- D022 HfGa3, r2SCAN structure: HSE06 + Boltzmann transport with a constant mean free path (remark: the same calculation in r2SCAN missed its lab check; the mean Hall coefficient's sign depends on the scattering that is assumed) ordinary Hall coefficient R_0 at 295 K in a weak field parallel to a (negative for electron-like carriers) 2.31 ×10⁻¹⁰ m³/C, initial slope dρ_H/dB of the ordinary Hall resistivity at 295 K for B ∥ c (negative if electron-like) 2.32 ×10⁻¹⁰ m³/C, 295 K ordinary Hall coeff. (low field, avg. over directions, − for electrons, + for holes) 2.32 ×10⁻¹⁰ m³/C
- gas-phase dissociation ZnMe(OH)⁺ → Zn(OH) + CH3⁺: ωB97M-V//ωB97X-D3(BJ) (remark: not checked against measurements) energy of dissociation at 0 K 2.86 eV
- Mo(NH)(OH)(a) + H(a) → Mo(NH)(a) + H2O(a) step on a β-Mo2N(001) slab with both Mo and N in the terminating layer: harmonic transition-state theory on optB88-vdW//rev-vdW-DF2 (remark: the same calculation in rev-vdW-DF2 missed its lab check on barriers; the program warned about an electronic state; probably too high; only an estimate, as no saddle converged) lg(k_rev/s⁻¹) at 300 °C, site-normalised, unit coverages 8.1
- zinc-blende indium(III) phosphide [No. 216], substitutional beryllium impurity at the indium site: DD-RSH-CAM (remark: this method missed its lab check) maximum stable charge state, q_max 0.00 e, minimum stable charge q_min -1 e
- diamond cubic silicon, scandium in an interstitial position, net spin 2 μB at charge +1 and 3 μB at charge 0: DD-r²SCAN (remark: the spin is unsure) E(0/+) - E_VBM 0.87 eV, E_CBM - E(0/+) 0.28 eV [experiment: Si (Fd-3m): defect level below the conduction band 0.21 eV (for Sc, donor, interstitial, DLTS)]
- β-Si3N4(10-10) with 3.0 × 10¹⁴ Cl atoms/cm² adsorbed on the previously clean surface, reaction HCl(g) → Cl(surface) + 1/2 H2(g), 1.32 nm² cell: rev-vdW-DF2//r²SCAN+rVV10 (remark: not checked against measurements; a rebuilt layer, which a real surface needn't reach) mean energy change of the reaction on going from zero to this coverage -2.17 eV
- amorphous InGaZnO4 cooled from the melt at 270 K/ps, Ga atom (bonded to 4 O; 3.37 Å from the defect) at interstitial H (charge -1; as H on metal; nearest metals In at 1.8 Å, In at 2.8 Å, Zn at 3.1 Å, Ga at 3.1 Å and Zn at 3.3 Å): HSE06 on r²SCAN geometries (remark: such values missed their lab check; a learned potential made the glass; usually not the lowest form at this charge) gallium-71 quadrupolar coupling C_Q -22.5 MHz
- gaseous FNO2, name: nitryl fluoride: ωB97X-D3(BJ) harmonic vibrational frequency of mode 1 of 6 (ascending order) 600 cm⁻¹, harmonic vibrational frequency of mode 2 of 6 (ascending order) 637 cm⁻¹, harmonic vibrational frequency of mode 3 of 6 (ascending order) 794 cm⁻¹, harmonic vibrational frequency of mode 4 of 6 (ascending order) 873 cm⁻¹, harmonic vibrational frequency of mode 5 of 6 (ascending order) 1408 cm⁻¹, harmonic vibrational frequency of mode 6 of 6 (ascending order) 1901 cm⁻¹